α-quartz SiO2(0001) with a geminal silanol density of 9.7 nm⁻², C atom (in C3H10N, which has no bond to the surface; bonded to 3 H and N) of reacted HNEtMe (turned into C3H10N (with H from the slab, with no bond to the surface)), areal coverage of 0.70 per square nanometer by r2SCAN+rVV10 (remark: other products may be lower) → bond length d(C-H) 1.09 Å, bond length d(C-N) 1.47 Å, height relative to the topmost heavy atom of the surface before adsorption 2.2 Å
Ru(0001) with a quarter monolayer of atomic oxygen adsorbed at hcp hollows in a (2×2) arrangement, C atom (bonded to 3 H and C; one of 3 alike) of intact adsorbed NEt3, areal coverage of 0.99 per square nanometer by r2SCAN+rVV10 → bond length d(C-H) 1.09 Å, C–C bond length 1.51 Å, height relative to the topmost heavy atom of the surface before adsorption 3.2 Å
Mo(110)-(2×1) with 0.5 ML of O in threefold hollow sites, C atom (in C2H5S; bonded to 2 H, C and S) of reacted EtSH (split into C2H5S (on Mo) and H (on Mo)), areal coverage of 0.89 per square nanometer by r2SCAN+rVV10 (remark: other products may be lower) → bond length d(C-H) 1.09 Å, C–C bond length 1.51 Å, bond length d(C-S) 1.85 Å, height relative to the topmost heavy atom of the surface before adsorption 2.4 Å